Calculated properties

| Crystal | Space group | System | Functional | Remark | Formation energy relative to that of Si's most stable site (extreme Cu-rich limit, where a native defect costs no energy) [eV] | Formation energy relative to that of Si's most stable site (extreme Al-rich limit, where a native defect costs no energy) [eV] | Formation energy relative to that of Si's most stable site (chemical potentials midway between their two extremes) [eV] |
|---|---|---|---|---|---|---|---|
| AlCu | C2/m | Si substituting for Al, crystallographic position 2d, occupied by Al in the ideal crystal, for the cell choice having β = 125° | RPBE | not checked against measurements | 0.00 | 0.16 | 0.00 |